DFT results

Q: What does r²SCAN+rVV10 give for a neutral Re vacancy defect (VRe) in ReNCl<sub>4</sub> (space group I4, #79) (24-atom cell) (remark: doubtful)?
A: The calculated largest E<sub>g</sub> near the Fermi energy is 1.095 eV.

Q: What does PBE give for Hf substituting for Sc (site 4 of 4) in Sc7InN8 (space group C2/m) (1 in 21)?
A: The calculated largest E<sub>g</sub> near the Fermi energy is 0.400 eV and the calculated HOMO-LUMO gap is 0.000 eV.